DFT-r2SCAN run on Si dangling bond (backed by three C) with added OH near the interface of SiO2 on the polar faces of 4H-SiC (model 3), 0.7 Å into the 4H-SiC from interface 1, the Si face, (0001), of 4H-SiC against SiO2 (remark: one site in one model; the site was built around H, so may be tight; a lower structure may be missing; its depth differs with its charge; not checked against measurements) finished: passivation reaction energy (negative if exothermic) exchanging atoms with O2 molecules and H2 molecules (Fermi level at mid-gap of 4H-SiC) = -5.10 eV, passivation reaction energy (negative if exothermic) from H2O, releasing 1/2 H2 (Fermi level at mid-gap of 4H-SiC) = -2.61 eV
DFT-HSE06 run on regular Si-Si bond with added OH near the interface of nitrided SiO2 on Si(001), 1.2 Å into the Si from interface 1 (remark: one site in one model; a lower structure may be missing; not checked against measurements) finished: passivation reaction energy (negative if exothermic) exchanging atoms with O2 molecules and H2 molecules (Fermi level at mid-gap of Si) = -2.91 eV, passivation reaction energy (negative if exothermic) from H2O, releasing 1/2 H2 (Fermi level at mid-gap of Si) = -0.29 eV
DFT-HSE06 run on Si dangling bond (backed by three Si) with added OH near the interface of SiO2 on Si0.75Ge0.25(001) strained to Si, 0.8 Å into the Si0.75Ge0.25 from interface 2 (remark: one site in one model; the site was built around H, so may be tight; a lower structure may be missing; its depth differs with its charge; not checked against measurements) finished: passivation reaction energy (negative if exothermic) exchanging atoms with O2 molecules and H2 molecules (Fermi level at mid-gap of Si0.75Ge0.25) = -4.04 eV, passivation reaction energy (negative if exothermic) from H2O, releasing 1/2 H2 (Fermi level at mid-gap of Si0.75Ge0.25) = -1.42 eV